First-principles data

compound & symmetry & case & theory & remark & result \\
\hline
SrNiIn & Pnma & on the lattice of SrPtIn & HSE & - & calculated band gap 0.00 eV \\
MgV2O4 & Cmcm & - & HSE & not the ground state; doubtful & E$_{f}$ -2.71 eV/atom \\
UNiBi$_{2}$ & P4/nmm & - & AM05 & not the ground state & magnetic moment 0.45 μB per atom \\
C$_{15}$H$_{10}$O$_{2}$ & P$\bar{1}$ & at 1.5 GPa & r2SCAN+D3(BJ) & - & calculated band gap 1.75 eV \\
C20H12Cl2N4O4 & Cc & - & HSE06+D3(BJ) & doubtful: it includes the strain energy of another functional's geometry & E$_{f}$ -0.14 eV/atom \\
PbTaNO$_{2}$ & P4mm & - & SevenNet-l3i5 (machine-learned potential) & without LO-TO splitting & highest Γ-point phonon frequency 777 cm-1 \\
Pt$_{3}$Pd$_{2}$In & Fddd & -1% biaxial strain in the (001) plane & TASK & - & density of states within about 0.4 eV of the Fermi energy 0.761 states/eV per atom \\
SrMg5Bi4 & P-3m1 & - & r²SCAN & - & cell length a 4.733 angstrom; lattice constant c 15.41 angstrom; crystallographic density D$_{x}$ 5.805 g/cm3; mean nearest-neighbour (NN) spacing 2.995 angstrom \\
Ni$_{2}$RuTaO$_{6}$ & R3 & - & LAK & - & magnetic moment 0.10 μB per atom \\
IrAgCoCu & P3m1 & - & r²SCAN & - & V/N 13.7 Å³ per atom \\
YCr2AlO6 & R3 & R3 order with 100% unlike pairs & GGA-PBEsol & - & magnetic moment 0.60 μB per atom \\
Sn3Si & Imm2 & at 1 GPa & r²SCAN & - & V/N 30.4 Å³ per atom \\